Computed values

| formula | symmetry | case | method | remark | result |
|---|---|---|---|---|---|
| TiN(111) slab capped by a complete O plane in place of the next N plane, with one O–H bond per three capping O atoms | - | In atom (bonded to 3 C, and to O of the surface) of intact adsorbed InMe3, 1.08 nm⁻² coverage | PBEsol ΔSCF on r2SCAN+rVV10 geometries | not checked against measurements; an idealized termination; the hole is probably overscreened in this small cell | core-level In 3d5/2 binding-energy shift (relative to In bonded to 3 C in gaseous InMe3, after adding the adsorbate-free surface's work function) -2.62 eV |
| Co(CH3NC(CH3)NCH2)/Co(0001) | - | - | r2SCAN+rVV10//rev-vdW-DF2 | the same calculation in rev-vdW-DF2 missed its lab check | formation energy relative to Co(s), CH4(g), NH3(g) and H2(g) 4.77 eV |
| BaTiO3 perovskite | - | epitaxial (111) film, 0% in-plane biaxial strain, R3m symmetry, axes apc ≤ bpc ≤ cpc | LDA | not checked against measurements; functionals give different space groups | avg. Ti polar shift ∥ a 0.071 Å; mean polar displacement Δ_Ti along b 0.079 Å; mean polar off-centring of titanium along the c axis 0.079 Å |
| 4H-silicon carbide | P6_3mc, #186 | O_i center, 4H polytype, charge +1, spin 1/2, about Cs symmetry, nucleus: O with 1 C at 1.39 Å and 2 Si at 1.76 Å, part of the defect, 1.39 Å from the atom with the most spin | r2SCAN on HSE06 geometries | in a test radical the isotropic part was over 25% off the all-electron value | isotropic hyperfine parameter a for ¹⁷O -14.1 MHz; anisotropic part b of the ¹⁷O hyperfine interaction (A∥ = a_iso + 2b) -9.60 MHz |
| a-Al2O3 (7.2 OH/nm²) | - | reaction O-H* + MoO2Cl2 → O-MoO2Cl* + HCl at a full inhibitor layer of butylamine (bound by BuNH2 + OH* → C4H10N* + H2O; 3.6 per nm²), less one molecule per cell,, 1.11 nm² supercell, gas pressure 10 Pa | transition-state theory on r2SCAN+rVV10 | not checked against measurements; one patch of a glass that a learned potential made; the separated products may be too high; the slab has a lower form; with estimated vibrations | activation energy from the local Arrhenius slope for gaseous product desorption at 400 °C 0.67 eV; log10 of the pre-exponential factor for product desorption in s⁻¹ at 400 °C 15.7; log10 of the desorption rate constant of the gaseous product in s⁻¹ at 400 °C 10.7 |
| bare RuAl(110) | - | C atom (in CH3; bonded to 3 H, and to 2 Ru of the surface) of reacted SiMe3Cl (split into C2H6Si (on Ru), CH3 (on Ru) and Cl (on Al and Ru)), coverage 1.00 per nm² | r2SCAN+rVV10 | other products may be lower | shortest C-H bond distance 1.09 Å; longest C-H bond distance 1.18 Å; smallest r(C–Ru) to a substrate atom 2.20 Å; longest C–Ru(surf) bond length 2.35 Å; height relative to the topmost heavy atom of the surface before adsorption 1.9 Å |
| organosilicate glass (SiCOH) with two methyl groups to three Si (modelled as Si27C18O45H54) | - | one He atom | PBE0-D3(BJ) on r2SCAN+rVV10 geometries | not checked against measurements; the glass is a bond-switching model | insertion energy at the most favorable site (from the gas phase, negative when bound, median across 5 cells) -0.05 eV |
| amorphous In-Ga-Zn-O (In:Ga:Zn = 3:1:1) | - | O atom (bonded to 4 In; 2.78 Å from the defect) at interstitial H (charge -1; as H on metal; nearest metals Ga at 1.7 Å, In at 1.8 Å, Zn at 2.7 Å, In at 3.2 Å and In at 3.3 Å) | LAK on r2SCAN geometries | such values missed their lab check; a learned potential made the glass; usually not the lowest form at this charge | nuclear quadrupole coupling constant C_Q of ¹⁷O -3.25 MHz |